DFT results

Compound & System & Functional & Remark & Iridium 4f7/2 electron binding energy below the Fermi level after calibration against a single experimental peak [eV] & Iridium 4f7/2 core-electron binding energy shift (ΔCEBE) from the same level in the substrate [eV] \\
\hline
p(2×2)-O/Ir(111) (0.25 ML, fcc hollow) & surface Ir atom (bonded to 9 Ir, and to F of the adsorbate; 1.2 Å below the adsorbate-free surface's top heavy atom) beside reacted CF (split into CO (with O from the slab, on Ir) and F (on Ir)), θ = 0.98 nm⁻² & PBEsol ΔSCF on r2SCAN+rVV10 geometries & its lab check passed, but had no case like this; other products may be lower & 61.03 & 0.22 \\